First-principles data

crystal; symmetry; case; functional; remark; result
reaction Al(CH₃)₃* → Al(CH₃)₂* + CH₃* on Al/Ir-terminated IrAl(110) precovered with 2.9 PF₃ per nm²; -; cell cross-section 1.02 nm^2; harmonic transition-state theory on rev-vdW-DF2; "this method missed its lab check on clean surfaces' barriers; no saddle, as the path falls straight to the products"; log10 of the probability of reaction per impinging gas molecule at 300 °C, provided the layer does not block it 0.0
alpha-Al₂O₃; R3̄c, No. 167; complex of Zn substituting for Al and C substituting for O, charge -1, spin 1, about C1 symmetry, nucleus: Al with 5 O at 1.87 to 2.01 Å and 1 C at 1.91 Å, 1.91 Å from the atom with the most spin; HSE06 hybrid DFT; the isotropic part lacks core polarization; "smallest-magnitude principal component of A(²⁷Al) -22.7 MHz; ²⁷Al principal hyperfine constant A_ii (middle in magnitude) -26.1 MHz; largest-magnitude principal value of the ²⁷Al hyperfine tensor -27.0 MHz"
uncovered AlN (101̄0) crystal face; -; "etch step *Al + *NH2 + HBr(g) → *Al-Br + NH3(g) (HBr turning NH2 into NH3; once the site has reacted with 2 HBr), supercell cross-section 0.93 nm²"; rev-vdW-DF2//r²SCAN+rVV10; "not checked against measurements; other bonds change too"; net energy change from separated reactants to separated products at the best site located 0.54 eV
HO₂⁻-mediated oxidation of the Si-C linkage of Si(OH)F₂-CH₃ (cluster model of low-k OSG) in water; -; reactants plus 3 explicit H2O, etchant conc. 1 M, multistep oxidative route; r²SCAN-D4/SMD//B3LYP-D4; "this method missed its lab check; the change with temperature is unreliable"; log10 of the Eyring rate constant per bond (s⁻¹) at 80 °C and 1 M etchant 4.5
bare Cu2O(111); -; "surface O atom (bonded to H and Cu, and to Si of the adsorbate; donating an H bond to O; 1.1 Å above the adsorbate-free surface's top heavy atom) beside reacted SiHMe3 (split into C3H9Si (on O) and OH (with O from the slab, with no bond to the surface)), coverage 0.81 per nm²"; r²SCAN ΔSCF on r²SCAN+rVV10 geometries; "its lab check passed, but had no case like this; another termination may be more stable; the surface is metastable, as it has a lower form; includes a rearrangement of the slab; other products may be lower"; "O 1s binding energy (referenced to the vacuum level of the adsorbate-free surface, calibrated to one measured line) 537.93 eV; O 1s relative binding energy (substrate line set to zero) 2.20 eV; O 1s BE shift from the substrate line (initial-state part only) 0.50 eV; final-state contribution to the O 1s core-level shift relative to the substrate peak 1.70 eV"
Ti2CN; I41/amd; F trapped at a vacancy of Ti; PBEsol on rescaled r²SCAN geometries; "not checked against measurements; the lowest interstitial has a host atom off its site, which may take a high barrier to reach; in the undisturbed crystal it would dissolve less, bind to vacancies much more strongly and perhaps move faster"; "log₁₀(N_vac/N_host) for a trapped F fraction of 0.5 at T = 100 °C -56.5; log₁₀(N_vac/N_host) for a trapped F fraction of 0.5 at T = 400 °C -31.4; log₁₀(N_vac/N_host) for a trapped F fraction of 0.5 at T = 800 °C -19.8"
amorphous Ga2O3; -; "Ga atom (bonded to 4 O; 3.30 Å from the defect) at interstitial H (charge +1; as a hydroxyl; nearest metals Ga at 2.4 Å, Ga at 2.7 Å, Ga at 3.1 Å, Ga at 3.3 Å and Ga at 3.3 Å)"; LAK on r²SCAN geometries; "such values missed their lab check; a learned potential made the glass"; ⁷¹Ga QCC (C_Q) 35.7 MHz
SiH₃CH₃* → SiH₂CH₃* + H* step on Ni/Si-terminated NiSi(111) carrying 1.9 preadsorbed N,N'-dimethylacetamidinate (Me-amd) ligands per nm²; -; 1.54 nm² cell, Me-amd: N,N'-dimethylacetamidinate; harmonic transition-state theory on RPBE//rev-vdW-DF2; "the layer rearranges into a higher form than its reference, and a lower one may exist; the search may have missed a lower arrangement of the layer"; log10 of the reverse rate coefficient in s⁻¹ per surface site at 300 °C, for unit coverages of the reacting species 0.0
Si0.5Ge0.5(100)-(2×1), with one H on each dimer atom; -; "surface Si atom (bonded to 3 Ge, and to Si of the adsorbate; level with the adsorbate-free surface's top heavy atom) beside the adsorbed product of the step Si-H* + SiH2(NEt2)2 → Si-SiH2(NEt2)* + HNEt2, coverage 0.82 per nm²"; r²SCAN ΔSCF on r²SCAN+rVV10 geometries; "its lab check passed, but had no case like this; one random arrangement of the alloy; the product may have lower forms"; "Si 2p3/2 binding energy (referenced to the vacuum level of the adsorbate-free surface, calibrated to one measured line) 103.81 eV; Si 2p3/2 relative binding energy (substrate line set to zero) -0.14 eV; Si 2p3/2 BE shift from the substrate line (initial-state part only) -0.20 eV; final-state contribution to the Si 2p3/2 core-level shift relative to the substrate peak 0.06 eV"
the gas-phase dissociative ionization e⁻ + Zr(OMe)4(SMe2) → Zr(OMe)3(SMe2)⁺ + OCH3 + 2 e⁻; -; -; ωB97M-V//ωB97X-D3(BJ); not checked against measurements; thermochemical onset at 0 K 9.15 eV
monoclinic HfO₂(001) film on an amorphous SiO₂ substrate; -; "Si atom (bonded to 1 F at 1.67 Å and 2 O at 1.70 to 1.86 Å; bonded to the added F; 1.8 Å into the amorphous SiO2 from the interface) at an O vacancy with added 2 F (charge -2; 0.2 Å into the amorphous SiO2 from the interface) in a stack"; r²SCAN ΔSCF on HSE06 geometries; "atoms' shifts narrowly missed their lab check; one small model of the interface; atoms move off their sites; the frozen core made Si's shifts 12% too large in test molecules"; Si 2p core-level shift with respect to the mean binding energy in the interior of a-SiO₂ without the defect -3.57 eV
the reaction BH3* → BH2* + H* on Mo(110) precovered with 4.5 N(CH3)2 per nm²; -; 1.12 nm² cell; RPBE//rev-vdW-DF2; the layer rearranges into a higher form than its reference, and a lower one may exist; "activation energy from the adsorbed reactant 0.13 eV; reverse barrier height, E_b,rev, from products at infinite separation on the surface 0.39 eV; difference in gas-referenced transition-state energy between the covered and clean surfaces (covered − clean) 0.78 eV"
polar Pca2₁ Hf₀.₅Zr₀.₅O₂ with cation-site fractions of 3.12% Ga and 3.12% P; -; σ = 0, single SQS configuration, Hf₁₅Zr₁₅GaPO₆₄; r²SCAN+rVV10; -; "Born effective charge Z* of Ga (average) 3.55 e; Born effective charge Z* of Hf (average) 5.23 e; Born effective charge Z* of Zr (average) 5.31 e; Born effective charge Z* of P (average) 4.14 e; Born effective charge Z* of O (average) -2.59 e"
wurtzite GaN; P63mc; Mn on Ga's site next to interstitial N, charge +1, spin 2, about Cs symmetry, nucleus: Ga with 4 N at 1.94 to 1.97 Å, 3.16 Å from the atom with the most spin, mean of 2 alike; PBEsol on HSE06 geometries; "a state with opposed spins is lower; not HSE06's ground state"; integrated spin magnetization in the atom's Voronoi volume 0.009 electrons
wurtzite ZnO; P6₃mc, No. 186; complex of a Zn vacancy and In substituting for Zn, total magnetic moment 2 μB for q = +1 and 1 μB for q = 0; HISS; this method missed its lab check; "E(+1/0) - E_VBM 0.97 eV; E_CBM - E(+1/0) 2.49 eV"
amorphous In-Ga-Zn oxide (In:Ga:Zn = 1:1:4); -; "Zn atom (neighbours O at 1.91, 2.04 and 2.16 Å; H at 1.65 Å; nearest metal Zn at 2.76 Å; 1.65 Å from the defect) at an O vacancy with one H 2.1 Å away (charge -1; as H on metal; the missing O was bonded to 1 Ga and 2 Zn; the metals nearest to the vacant site are Ga at 1.5 Å, Zn at 1.6 Å, Zn at 1.9 Å, Ga at 3.3 Å and Zn at 3.4 Å)"; LAK on r²SCAN geometries; "such values missed their lab check; a learned potential made the glass; it may ionize in a larger cell; metals trap two of the electrons, and in HSE06 such forms are almost never as stable as charge +1"; "zinc-67 quadrupolar coupling C_Q 29.7 MHz; asymmetry η_Q of the quadrupole coupling tensor 0.33"